Task: estimate the ωB97X-D3(BJ) result for gaseous SiMeBr2⁻ (singlet, anion of: dibromo(methyl)silicon).
Answer: zero point energy (ZPE) 1.050 eV, lowest harmonic vibrational frequency 94 cm^-1 and highest ν_harm 3130 cm^-1

Task: estimate the harmonic transition-state theory on RPBE//rev-vdW-DF2 result for Al(CH2CHCH2)(C2H5)* dissociation into Al(C2H5)* and CH2CHCH2* on the Al/Rh-terminated RhAl(110) surface.
Answer: log10(k_rev/s⁻¹) at 300 °C, per site at unit coverages 6.1

Q: What does PBEsol with a finer k-mesh on r2SCAN+rVV10 geometries give for a slab of Pca2_1 Hf0.5Zr0.5O2(001) in contact on both sides with the Co face of short-circuited CoSi2(001) electrodes (8 cation planes thick, ordered alloy, fluorite-type CoSi2 strained to fit the film, abrupt single-domain model, polarization counted from cubic fluorite, polarized from bottom to top, with one O moved from the film's outermost layer into the electrode at the bottom interface, one per 53 Å², neutral cell) (remark: not checked against measurements; the electrode is strained by up to 5.1%; an unfinished lab check has two electrodes in the wrong order)?
A: The net energy of relocating that O atom into the electrode is 2.51 eV.

Q: What does rev-vdW-DF2 give for NiF2 adsorbed on Ni/Si-terminated NiSi(010) (axes b < a < c) (remark: some starts fell apart, so it may be short-lived)?
A: The smallest bond length between Ni of the adsorbate and Si of the surface is 2.28 angstrom, the shortest nickel-nickel bond from adsorbate to surface is 2.51 angstrom, the smallest bond length between F of the adsorbate and Ni of the surface is 2.16 angstrom, the smallest bond length between F of the adsorbate and Si of the surface is 1.73 angstrom and the maximum Ni–F bond distance in the adsorbate is 1.96 angstrom.